Computed values

Q: What does DFT (PBEsol) give for Mg2GaVP4 in I-4?
A: The Hill-averaged shear modulus GH is 15.08 GPa, the Young's modulus (Voigt–Reuss–Hill average) is 42.13 GPa, the second-order elastic constant C11 is 88.26 GPa, the second-order elastic constant C12 is 62.35 GPa, the second-order elastic constant C13 is 59.36 GPa and the second-order elastic constant C33 is 76.37 GPa.

Q: What does MACE-MPA-0 (machine-learned potential) give for monoclinic SnC3O8 in C2, no. 5?
A: The Hill-averaged shear modulus GH is 53.23 GPa, the Young's modulus (Voigt–Reuss–Hill average) is 130.6 GPa, the Voigt-Reuss-Hill Poisson ratio ν_VRH is 0.227, the vL (polycrystal) is 6.173 km s⁻¹, the transverse elastic wave velocity in the polycrystal is 3.669 km s⁻¹ and the Debye temperature (elastic) is 563.4 K.

Task: estimate the SevenNet-0 (machine-learned potential) result for hexagonal SrGdCu10 in P6/mmm, no. 191.
Answer: Hill-averaged shear modulus GH 32.91 GPa, Young's modulus (Voigt–Reuss–Hill average) 88.63 GPa, second-order elastic constant C11 130.8 GPa, second-order elastic constant C12 73.77 GPa, second-order elastic constant C13 74.66 GPa and second-order elastic constant C33 165.4 GPa

Task: estimate the DFT (PBE) result for tetragonal ordered Sc0.75Al0.25N in P4/mmm, no. 123.
Answer: Hill-averaged shear modulus GH 156.4 GPa, Young's modulus (Voigt–Reuss–Hill average) 373.0 GPa, second-order elastic constant C11 418.8 GPa, second-order elastic constant C12 61.65 GPa, second-order elastic constant C13 119.7 GPa and second-order elastic constant C33 381.4 GPa

Task: estimate the DFT (PBEsol) result for trigonal ScY2N3 in P-3m1, no. 164 (constrained to the GdY2N3 lattice).
Answer: Hill-averaged shear modulus GH 102.0 GPa, Young's modulus (Voigt–Reuss–Hill average) 239.1 GPa, second-order elastic constant C11 269.0 GPa, second-order elastic constant C12 57.85 GPa, second-order elastic constant C13 35.95 GPa and second-order elastic constant C33 294.9 GPa

Q: What does MACE-MPA-0 (machine-learned potential) give for In2GeSiO7 in Cm?
A: The Hill-averaged shear modulus GH is 51.87 GPa, the Young's modulus (Voigt–Reuss–Hill average) is 137.2 GPa, the Voigt-Reuss-Hill Poisson ratio ν_VRH is 0.323, the vL (polycrystal) is 6.202 km s⁻¹, the transverse elastic wave velocity in the polycrystal is 3.171 km s⁻¹ and the Debye temperature (elastic) is 450.4 K.

Q: What does PET-OMat-S (machine-learned potential) give for monoclinic TiNb7N8 in P2/m, no. 10?
A: The Hill-averaged shear modulus GH is 98.51 GPa and the Young's modulus (Voigt–Reuss–Hill average) is 264.3 GPa.

Task: estimate the PET-OMat-S (machine-learned potential) result for rhombohedral GaAlNP in R3m, no. 160.
Answer: Hill-averaged shear modulus GH 60.63 GPa, Young's modulus (Voigt–Reuss–Hill average) 153.0 GPa, second-order elastic constant C11 192.4 GPa, second-order elastic constant C12 53.74 GPa, second-order elastic constant C13 58.97 GPa and second-order elastic constant C33 241.5 GPa

Task: estimate the DFT-LDA result for cubic CsKTe in F-43m, no. 216.
Answer: Hill-averaged shear modulus GH 4.52 GPa, Young's modulus (Voigt–Reuss–Hill average) 12.30 GPa, second-order elastic constant C11 22.39 GPa, second-order elastic constant C12 10.84 GPa and second-order elastic constant C44 3.83 GPa

Task: estimate the PBE+D3(BJ) result for 1T-hafnium disulfide.
Answer: Hill-averaged shear modulus GH 28.34 GPa, Young's modulus (Voigt–Reuss–Hill average) 68.50 GPa, second-order elastic constant C11 144.1 GPa, second-order elastic constant C12 26.01 GPa and second-order elastic constant C13 8.02 GPa

Task: estimate the DFT-LDA result for rock-salt zinc oxide in Fm-3m, no. 225.
Answer: Hill-averaged shear modulus GH 75.39 GPa, Young's modulus (Voigt–Reuss–Hill average) 201.7 GPa and energy difference ΔE with respect to the wurtzite phase 108.3 meV/atom
In the lab, ZnO (P63mc) shows a shear modulus of 47 GPa. In the lab, ZnO (hexagonal, P63mc) shows a Young's modulus of 122 GPa (polycrystal, 293 K).

Q: What does PET-OMat-S (machine-learned potential) give for L12 Fe3Pt in Pm-3m?
A: The Hill-averaged shear modulus GH is 38.39 GPa, the Young's modulus (Voigt–Reuss–Hill average) is 105.1 GPa, the second-order elastic constant C11 is 154.5 GPa, the second-order elastic constant C12 is 122.9 GPa, the second-order elastic constant C44 is 68.54 GPa and the Voigt-Reuss-Hill Poisson ratio ν_VRH is 0.369.